DFT results

A (10-14)-oriented surface of CrVO3 in R3c, rhombohedral was studied in r²SCAN+U+rVV10, where its surface formation energy equals 1.94 J/m^2. Within r²SCAN, AgHg2GaS4 in I-42m is found to have a crystallographic density Dx of 6.19 g/cm3, a decomposition energy (negative if stable) of 18 meV per atom and an E_coh per atom of 2.73 eV per atom. Within r²SCAN, SrZrTeO6 in P312, trigonal is found to have a crystallographic density Dx of 4.99 g/cm3, a decomposition energy (negative if stable) of 25 meV per atom and an E_coh per atom of 5.51 eV per atom. CsScTe2 in P63/mmc, hexagonal (NSP calculation) was studied in r²SCAN, where its volume per atom equals 36.2 Å³/atom. A (110)-oriented surface of fcc La (same orientation, cut at a different position) was studied in r²SCAN, where its work function Φ equals 2.79 eV. Experiment gives La (phase not stated) a work function of 3.3 eV (thermionic). Within an optimally tuned hybrid (PBE-based), chalcopyrite MgSiP2 is found to have a calculated Eg^dir − Eg (optimally tuned hybrid) of 0.00 eV, an optimally tuned short-range exact-exchange fraction of 25.5 % and a spread of the WF selected for tuning of 2.93 Å². Within r²SCAN, KCu2AsS3 in P-1, triclinic is found to have a calculated bandgap energy of 1.39 eV. Zn35VO36 in P3m1, trigonal was studied in r²SCAN, where its G equals 41 GPa and its tensile modulus equals 112 GPa. Within r²SCAN+rVV10, a (10-10)-oriented surface of Zr6FeAl2 in P-62m, hexagonal is found to have a work function Φ of 3.96 eV. Within band alignment in G0W0 (on r²SCAN's bands), a (110)-oriented surface of MgGeAs2 in I-42d, tetragonal is found to have an E_vac − E_VBM at the G0W0 level of 5.82 eV and a G0W0 electron affinity of the most stable surface of 4.23 eV. Ag6HgIn in Amm2, orthorhombic was studied in r²SCAN, where its volume per atom equals 18.3 Å³/atom. Within PBEsol+U+V, Sr2Pr2NiCrO8 in Amm2 (element: Cr) is found to have a mean U_LR of 6.84 eV, an average metal–ligand intersite Hubbard V from linear response of 1.06 eV and a d-projected weight at the valence-band maximum (VBM) within PBEsol+U+V of 12 %. Within a calculation of effective masses (r²SCAN on HSE06's structure, without spin-orbit coupling), LaPS in Pnma is found to have a magnitude of the exchange splitting of the conduction band edge of 0.00 eV, a CB to CB+1 separation ΔE at the CBM k-point of 0.63 eV, a smallest energy separation to the next band among states near the valence band maximum of 0.00 eV, a smallest principal effective mass of holes of 1.28 mₑ, a maximum eigenvalue of the hole effective-mass tensor of 11.73 mₑ and a depth of the highest opposite-spin valence state below the valence band maximum of 0.00 eV. A (010)-oriented surface of SrZnSnSe4 in Fdd2, orthorhombic was studied in r²SCAN+rVV10, where its surface formation energy equals 0.63 J/m^2. Ca2Co2Cl in P63/mmc, hexagonal was studied in r²SCAN, where its crystallographic density Dx equals 3.67 g/cm3, its decomposition energy (negative if stable) equals 38 meV per atom, its E_coh per atom equals 3.77 eV per atom and its electronic density of states at the Fermi level N(EF) equals 0.27 per eV per atom. Within r²SCAN+rVV10, Rb2NaInBr6 in Fm-3m, cubic is found to have a crystallographic density Dx of 3.98 g/cm3, a decomposition energy (negative if stable) of 20 meV per atom and an E_coh per atom of 3.01 eV per atom.